With DFT (PBEsol), we obtain for orthorhombic CeZr$_2$O$_6$ (space group #29) a lowest eigenvalue of the piezoelectric strain tensor d$_{3jk}$ (field along polar axis 3) of 0.7 pC/N, a max. thickness-shear k² of 0.5 %, a largest thin-film transverse piezoelectric coefficient e31,f of 0.63 C/m2 and a maximum energy harvesting figure of merit e$_{31}$,f²/ε of 1.3 GPa. With DFT (PBEsol), we obtain for orthorhombic YMoSbO$_6$ (space group #29) a lowest eigenvalue of the piezoelectric strain tensor d$_{3jk}$ (field along polar axis 3) of -6.5 pC/N, a max. thickness-shear k² of 8.6 %, a largest thin-film transverse piezoelectric coefficient e31,f of 1.67 C/m2 and a maximum energy harvesting figure of merit e$_{31}$,f²/ε of 12.3 GPa. With DFT (PBEsol), we obtain for orthorhombic NaSCN (sodium thiocyanate) (space group #29) a lowest eigenvalue of the piezoelectric strain tensor d$_{3jk}$ (field along polar axis 3) of -2.8 pC/N, a max. thickness-shear k² of 2.6 %, a largest thin-film transverse piezoelectric coefficient e31,f of 0.14 C/m2 and a maximum energy harvesting figure of merit e$_{31}$,f²/ε of 0.4 GPa. With r2SCAN meta-GGA, we obtain for hexagonal CsNb$_3$O$_6$(SeO$_3$)(TeO$_3$) (space group #173) a lowest eigenvalue of the piezoelectric strain tensor d$_{3jk}$ (field along polar axis 3) of 2.4 pC/N, a max. thickness-shear k² of 2.4 %, a largest thin-film transverse piezoelectric coefficient e31,f of 0.43 C/m2 and a maximum energy harvesting figure of merit e$_{31}$,f²/ε of 2.0 GPa. Calculations on monoclinic NaAsF$_4$ (space group #5) with DFT (PBEsol) yield a lowest eigenvalue of the piezoelectric strain tensor d$_{3jk}$ (field along polar axis 3) of -17.0 pC/N, a max. thickness-shear k² of 11.9 %, a largest thin-film transverse piezoelectric coefficient e31,f of 0.29 C/m2 and a maximum energy harvesting figure of merit e$_{31}$,f²/ε of 2.1 GPa. With DFT (PBEsol), we obtain for SrZn2O3 (space group Cmc21) a lowest eigenvalue of the piezoelectric strain tensor d$_{3jk}$ (field along polar axis 3) of -13.3 pC/N, a max. thickness-shear k² of 19.9 %, a largest thin-film transverse piezoelectric coefficient e31,f of 1.53 C/m2 and a maximum energy harvesting figure of merit e$_{31}$,f²/ε of 19.4 GPa. Calculations on orthorhombic V$_2$O$_5$ (vanadium pentoxide) (space group #33) with r2SCAN meta-GGA yield a lowest eigenvalue of the piezoelectric strain tensor d$_{3jk}$ (field along polar axis 3) of -1.8 pC/N, a max. thickness-shear k² of 18.6 %, a largest thin-film transverse piezoelectric coefficient e31,f of 0.66 C/m2 and a maximum energy harvesting figure of merit e$_{31}$,f²/ε of 1.3 GPa. Calculations on K2W4O13 (space group P6) with r2SCAN meta-GGA yield a lowest eigenvalue of the piezoelectric strain tensor d$_{3jk}$ (field along polar axis 3) of -18.0 pC/N, a max. thickness-shear k² of 20.7 %, a largest thin-film transverse piezoelectric coefficient e31,f of 2.66 C/m2 and a maximum energy harvesting figure of merit e$_{31}$,f²/ε of 21.0 GPa. With r2SCAN meta-GGA, we obtain for FrV3O6(TeO3)2 (space group P63) a lowest eigenvalue of the piezoelectric strain tensor d$_{3jk}$ (field along polar axis 3) of 1.1 pC/N, a max. thickness-shear k² of 0.4 %, a largest thin-film transverse piezoelectric coefficient e31,f of 0.46 C/m2 and a maximum energy harvesting figure of merit e$_{31}$,f²/ε of 2.3 GPa. Calculations on SbAsF6 (space group Fdd2) with r2SCAN meta-GGA yield a lowest eigenvalue of the piezoelectric strain tensor d$_{3jk}$ (field along polar axis 3) of -22.3 pC/N, a max. thickness-shear k² of 45.6 %, a largest thin-film transverse piezoelectric coefficient e31,f of 0.59 C/m2 and a maximum energy harvesting figure of merit e$_{31}$,f²/ε of 6.0 GPa. Calculations on RbZn2Cl5 (space group P31m) with r2SCAN meta-GGA yield a lowest eigenvalue of the piezoelectric strain tensor d$_{3jk}$ (field along polar axis 3) of -0.9 pC/N, a max. thickness-shear k² of 4.4 %, a largest thin-film transverse piezoelectric coefficient e31,f of 0.06 C/m2 and a maximum energy harvesting figure of merit e$_{31}$,f²/ε of 0.0 GPa. With DFT (PBEsol), we obtain for trigonal BaAlO(BO$_3$) (space group #143) a lowest eigenvalue of the piezoelectric strain tensor d$_{3jk}$ (field along polar axis 3) of -6.3 pC/N, a max. thickness-shear k² of 27.7 %, a largest thin-film transverse piezoelectric coefficient e31,f of 1.01 C/m2 and a maximum energy harvesting figure of merit e$_{31}$,f²/ε of 7.0 GPa. Calculations on rhombohedral Li$_5$Nb$_5$W$_3$O$_{24}$ (space group #146) with r2SCAN meta-GGA yield a lowest eigenvalue of the piezoelectric strain tensor d$_{3jk}$ (field along polar axis 3) of 0.3 pC/N, a max. thickness-shear k² of 56.8 %, a largest thin-film transverse piezoelectric coefficient e31,f of 5.04 C/m2 and a maximum energy harvesting figure of merit e$_{31}$,f²/ε of 55.1 GPa. Calculations on orthorhombic RbSbSiO$_5$ (space group #33) with r2SCAN meta-GGA yield a lowest eigenvalue of the piezoelectric strain tensor d$_{3jk}$ (field along polar axis 3) of -1.1 pC/N, a max. thickness-shear k² of 0.9 %, a largest thin-film transverse piezoelectric coefficient e31,f of 0.22 C/m2 and a maximum energy harvesting figure of merit e$_{31}$,f²/ε of 0.6 GPa. With DFT (PBEsol), we obtain for orthorhombic Na$_3$Sm$_2$(BO$_3$)$_3$ (space group #46) a lowest eigenvalue of the piezoelectric strain tensor d$_{3jk}$ (field along polar axis 3) of -1.9 pC/N, a max. thickness-shear k² of 26.7 %, a largest thin-film transverse piezoelectric coefficient e31,f of 1.78 C/m2 and a maximum energy harvesting figure of merit e$_{31}$,f²/ε of 15.4 GPa. Calculations on tetragonal PbTiO$_3$ (lead titanate) (space group #99) with DFT-LDA yield a lowest eigenvalue of the piezoelectric strain tensor d$_{3jk}$ (field along polar axis 3) of -14.4 pC/N, a max. thickness-shear k² of 31.3 %, a largest thin-film transverse piezoelectric coefficient e31,f of 3.65 C/m2 and a maximum energy harvesting figure of merit e$_{31}$,f²/ε of 18.3 GPa. Calculations on rhombohedral Lu$_3$AlS$_6$ (space group #146) with DFT (PBEsol) yield a lowest eigenvalue of the piezoelectric strain tensor d$_{3jk}$ (field along polar axis 3) of 0.3 pC/N, a max. thickness-shear k² of 0.2 %, a largest thin-film transverse piezoelectric coefficient e31,f of 0.23 C/m2 and a maximum energy harvesting figure of merit e$_{31}$,f²/ε of 0.4 GPa.